- monoclinic hafnium oxide, Ba–F defect pair (Ba(Hf)–F(O)), charge 0, spin 1/2, on the O site with 3 Hf at a mean 2.08 Å, about C1 symmetry, nucleus: O with 3 Hf at 2.00 to 2.88 Å, 1 O at 2.04 Å and 1 Ba at 2.45 Å, 2.04 Å from the atom with the most spin: HSE06 (remark: this charge is never the stable one) Fermi contact hyperfine coupling a_iso of ¹⁷O -67.0 MHz, ¹⁷O dipolar hyperfine coupling T (A∥ = a_iso + 2T) -73.0 MHz, ¹⁷O nuclear quadrupole coupling e²Qq/h -6.39 MHz, EFG asymmetry parameter η 0.35, net unpaired spin inside the atomic Voronoi polyhedron 0.431 electrons, net s-electron spin within the atom's projector augmented-wave sphere 0.011 electrons